Calculated properties

Calculations on Br diffusing interstitially in ferroelectric orthorhombic hafnium dioxide (path: the lowest for long-range travel along one line, charge +1) with r²SCAN (remark: a rival form or path lies close; not checked against measurements) yield a migration barrier at a hydrostatic volumetric strain of -1.5% of 1.008 eV, a migration barrier at a hydrostatic volumetric strain of +1.5% of 1.082 eV, an Em at -2% biaxial (001) in-plane strain of 0.794 eV, an Em at +2% biaxial (001) in-plane strain of 1.277 eV, a migration barrier Em, uniaxially stressed along [100] to -1% strain of 0.981 eV and a migration barrier Em, uniaxially stressed along [100] to +1% strain of 1.103 eV.
Calculations on gaseous CuCl(vtms) (name: chloro(vinyltrimethylsilane)copper) with binary-encounter-Bethe (BEB) theory on Hartree-Fock orbitals with an ωB97M-V threshold (remark: not checked against measurements; its ionization threshold is unsure; Hartree-Fock's electronic state may differ from DFT's) yield an electron collisional ionisation rate coefficient in a Maxwellian plasma with kT_e = 2 eV of 5.1e-16 m³/s, an electron collisional ionisation rate coefficient in a Maxwellian plasma with kT_e = 3 eV of 4e-15 m³/s, an electron collisional ionisation rate coefficient in a Maxwellian plasma with kT_e = 5 eV of 2.6e-14 m³/s and an electron collisional ionisation rate coefficient in a Maxwellian plasma with kT_e = 10 eV of 1.4e-13 m³/s.
Calculations on wurtzite ZnO with Li on 8.33% of the cation sites and In on 8.33% of the cation sites (stress-free, one quasi-random Zn40Li4In4O48 cell, uniform polarization reversal through the layered hexagonal structure) with r²SCAN+rVV10 (remark: this method missed its lab check; real films switch at far lower fields) yield a forward intrinsic coercive field (maximum-slope estimate from the switching path) of 11.1 MV/cm and an Ec (intrinsic, max. path slope, backward) of 10.1 MV/cm.
Calculations on the reaction CH3OH* → CH2OH* + H* on Si-terminated Mo3Si(110) with harmonic transition-state theory on RPBE//rev-vdW-DF2 (remark: the barrier may be too low, as DFT didn't follow the whole path) yield a log10 of the forward rate coefficient in s⁻¹ at 200 °C of 0.0, a log10 of the forward rate coefficient in s⁻¹ at 300 °C of 2.2, a log10 of the forward rate coefficient in s⁻¹ at 400 °C of 3.7, a common logarithm of the rate constant of the back reaction in s⁻¹ per site, at 300 °C and unit coverages of 6.7 and a common logarithm of the reaction probability per molecule striking the surface from the gas at 300 °C of -13.5.
Calculations on the dissociation of adsorbed Al(CH3CH(CH2)CH3)(Cp) into adsorbed Al(CH3CH(CH2)CH3) and adsorbed Cp on the Al/Rh-terminated RhAl(110) surface with rev-vdW-DF2 yield an Al-C separation at the saddle point for the dissociating bond of 2.90 angstrom, a rigid-slab imaginary frequency at the first-order saddle point, given as a positive number of 101 cm^-1, a net atomic Bader charges summed over the adsorbate in the transition state of 0.54 e and a zero-point energy correction to the forward activation energy of -0.01 eV.
With r²SCAN+rVV10, we obtain for polar orthorhombic (Pca21) ZrO2 with Ba on 3.12% of the cation sites and compensating vacancies on 1.56% of the O sites ((001) film at +3% biaxial strain, one quasi-random Zr31BaO63 cell, single domain, axis 1 the long one and 3 along the polarization as counted from fluorite) a clamped-ion piezoelectric stress constant e33 of 0.53 C/m2, an e33 − e33^(0), with e33^(0) the clamped-ion term of -3.08 C/m2 and a clamped-ion elastic modulus C33 of 383 GPa.
With r²SCAN+rVV10, we obtain for the reaction [C2H5O]* + MoO2Cl2 → Cl* + [C2H5O]MoO2Cl at a full inhibitor layer of ethanol (bound by EtOH + OH* → C2H5O* + H2O; 4.5 per nm²), less one molecule per cell, on hydroxylated monoclinic ZrO2(-111), with 4.5 bridging OH per nm² (1.33 nm² cell) (remark: not checked against measurements) an overall reaction energy, separated reactants to separated products of -0.29 eV.
Calculations on gaseous Hf(MeCp)(NMe2)3 (name: tris(dimethylamido)(methylcyclopentadienyl)hafnium) with ωB97M-V without VV10//ωB97X-D3(BJ) yield a magnitude of the dipole moment of 0.61 D.